wurtzite AlN with Si on 6.25% of the cation sites and compensating vacancies on 2.08% of the cation sites, (0001) film at -1% biaxial strain, one quasi-random Al44Si3N48 cell by LDA (remark: not checked against measurements) => a-axis lattice parameter 3.049 Å, c-axis lattice parameter 4.966 Å
abstraction reaction In(CH₃)₃ + OH → In(CH₂)(CH₃)₂ + H₂O in the gas phase by ωB97M-V//ωB97X-D3(BJ) => ΔH of reaction at 298 K -70.8 kJ/mol, ΔG_rxn (100 °C, 1 bar) -75.2 kJ/mol, ΔG_rxn (200 °C, 1 bar) -76.9 kJ/mol, ΔG_rxn (300 °C, 1 bar) -78.6 kJ/mol, ΔG_rxn (400 °C, 1 bar) -80.5 kJ/mol
OH-terminated amorphous SiO₂ (4.1 OH nm⁻²), C atom (in C16H41HfN4; bonded to 2 H, N and C; C-N 1.49 Å, C-C 1.51 Å; one of 3 alike) of reacted Hf(NEt2)4 (turned into C16H41HfN4 (with H from the slab, on O)), 0.34 nm⁻² coverage by r²SCAN on r²SCAN+rVV10 geometries (remark: one small patch, and a learned potential made the glass; the surface is metastable, as it has a lower form; other products may be lower) => C Bader charge (ground state) 0.32 e, q_Bader(C) with the core hole (hole charge included) -0.78 e, extra electrons in the adsorbate's Bader volumes with the core hole relative to the ground state (overestimate of charge transfer) 0.05, full span of initial-state C 1s XPS shifts within the set of like atoms (highest − lowest) 0.35 eV
wurtzite AlN with 8.33% Ca and 4.17% Ta on the cation sublattice, relaxed lattice parameters and positions (zero stress), one Al₄₂Ca₄Ta₂N₄₈ SQS, no configurational averaging by GGA-PBEsol => open-circuit LA velocity along c, vL^D 9.21 km s⁻¹
sapphire (aluminium oxide), substitutional P impurity at the Al site (PAl), N↑ − N↓ equivalent to 0 μB at q = +2 and 1 μB at q = +1 by DD-r²SCAN (remark: one charge is never the lowest (negative U); such values missed their lab check) => vertical transition energy for radiative electron capture, initial charge state +2 0.79 eV, vertical optical ionization energy, electron to the conduction band, initial charge state +1 7.10 eV, Eem for hole capture at q = +1 (vertical, if radiative) 3.05 eV, vertical optical transition energy for hole ionization at q = +2 9.36 eV
*CHOH → *HCO + *H over Ni(111) by RPBE//rev-vdW-DF2 (remark: not checked against measurements) => reaction energy E_rxn, non-interacting separate adsorbates -0.39 eV
Ag segregant at the coincidence interface between Cu(111) and β-Si₃N₄(0001), Γ = 1/0.50 atoms/nm², 9:1 interface supercell, twisted by 0°, Si₃N₄ lattice strained -0.3% and -0.3% by r²SCAN (remark: this method missed its lab check; an idealized interface, with no sites tried inside the Si3N4; may not be fully relaxed; the conductor would break within itself first; the fracture surfaces are metastable) => Rice-Wang change in work of separation per solute atom, solute on the Cu fracture surface (negative if embrittling) -0.48 eV, W_sep(segregated) − W_sep(clean), solute on the Cu free surface -0.15 J/m²
w-AlN:Lu with Lu at 33.3% of cation sites, biaxially strained (-3%) (0001) film, single Al₃₂Lu₁₆N₄₈ SQS, coherent polarization reversal through the layered hexagonal phase by r²SCAN+rVV10 => mean displacement of the anion sublattice relative to the cation sublattice 1.278 Å, anion effective charge Z_eff averaged over its displacement -2.90 e
a-InGaZnO₄ at a low density of 5.24 g/cm³, Ga atom (neighbours O at 1.82, 1.84 and 1.86 Å; H at 1.60 Å; nearest metal Ga at 3.09 Å; 1.6 Å from the defect) at an O vacancy holding one H (charge +1; as H on metal; the missing O was bonded to 2 In and 1 Ga; nearest metals Ga at 1.8 Å, In at 2.3 Å, In at 2.4 Å, Ga at 3.3 Å and In at 3.4 Å) by HSE06 on r²SCAN geometries (remark: such values missed their lab check; a learned potential made the glass) => NQCC C_Q for Ga-71 15.6 MHz, asymmetry parameter η of the electric field gradient tensor 0.87
amorphous In-Ga-Zn oxide (In:Ga:Zn = 4:2:3), Ga atom (neighbours O at 1.78, 1.81, 1.86 and 1.91 Å; nearest metal Zn at 2.83 Å; 2.56 Å from the defect) at an O vacancy (charge +2; the missing O was bonded to 2 In and 2 Ga; nearest metals Ga at 2.3 Å, In at 2.3 Å, Ga at 2.6 Å, In at 2.6 Å and In at 3.4 Å) by LAK on r²SCAN geometries (remark: such values missed their lab check; a learned potential made the glass) => NQCC C_Q for Ga-71 20.6 MHz, asymmetry parameter η of the electric field gradient tensor 0.47
polar orthorhombic (Pca21) HfO₂ with Nd on 18.8% of the cation sites and compensating vacancies on 4.69% of the O sites, no applied stress, random alloy modelled by one Hf₂₆Nd₆O₆₁ SQS, single-domain, axis convention: 1 the longest axis, 3 parallel to P on the fluorite-referenced branch by r²SCAN (remark: not checked against measurements; the polar phase is strongly distorted) => elastic stiffness constant C11 338 GPa, elastic stiffness constant C22 360 GPa, elastic stiffness constant C33 360 GPa, elastic stiffness constant C23 131 GPa, elastic stiffness constant C13 113 GPa, elastic stiffness constant C12 128 GPa
gas-phase reaction Hf(N(CH3)2)4 + cyclo[NHSiH2NHSiH2] → Hf(cyclo[NSiH2NHSiH2])(N(CH3)2)3 + HN(CH3)2, second reactant: a molecular model of a silazane ring of two Si; surface modeled: silicon nitride by ωB97X-D3(BJ) => distance between the newly bonded Hf and N atoms in the first product 2.07 Å, first-product Mayer bond order for the newly created Hf–N bond 0.97, net atomic charge of Hf in the first product by Hirshfeld partitioning 0.72 e, r_H–N (new bond in product 2) 1.01 Å, Mayer bond order of the second product's new hydrogen–nitrogen bond 0.98